DFT results

With r²SCAN+rVV10, we obtain for rhombohedral lithium lanthanum iron oxide LiLa₂FeO₆ [R3̄, #148] (remark: not the ground state) a magnetization M of 0.30 μ_B/atom.